Computed values

Al1 C1 O1 Sc1 in R-3m, no. 166 (temperature: 300, mass of: O, mass: 160.0) was studied in Boltzmann equation in r²SCAN, with O's mass set to 160, where its directionally averaged κ_L at 300 K from the r2SCAN phonon BTE with one element's mass altered equals 12.17 W/m·K, its largest principal value of the r2SCAN BTE lattice thermal conductivity tensor at 300 K with the mass of one element artificially altered equals 13.57 W/m·K, its smallest principal component of the lattice thermal conductivity tensor at 300 K from the Boltzmann transport equation with r²SCAN and a modified mass for one element equals 9.37 W/m·K, its ratio of κ_ph along the most conductive direction to that along the least conductive at 300 K with one element assigned a different mass (Boltzmann transport, r²SCAN meta-GGA) equals 1.45, its isotopically pure average lattice thermal conductivity at 300 K (r2SCAN, BTE, one element's mass changed) equals 12.19 W/m·K and its average phonon linewidth-to-frequency ratio at 300 K from the r2SCAN Boltzmann transport equation with the mass of one element modified equals 1.95 %.

Ba1 Ni1 O5 Y2 in Immm, no. 71 (temperature: 300, mass of: Ba, mass: 34.0) was studied in Boltzmann equation in r²SCAN, with Ba's mass set to 34 (remark: without scattering by spins), where its directionally averaged κ_L at 300 K from the r2SCAN phonon BTE with one element's mass altered equals 4.03 W/m·K, its largest principal value of the r2SCAN BTE lattice thermal conductivity tensor at 300 K with the mass of one element artificially altered equals 4.79 W/m·K, its smallest principal component of the lattice thermal conductivity tensor at 300 K from the Boltzmann transport equation with r²SCAN and a modified mass for one element equals 3.48 W/m·K, its ratio of κ_ph along the most conductive direction to that along the least conductive at 300 K with one element assigned a different mass (Boltzmann transport, r²SCAN meta-GGA) equals 1.37, its isotopically pure average lattice thermal conductivity at 300 K (r2SCAN, BTE, one element's mass changed) equals 4.04 W/m·K and its r2SCAN phonon thermal conductivity in the a direction at 300 K from Boltzmann transport theory with one element's mass artificially altered equals 4.79 W/m·K.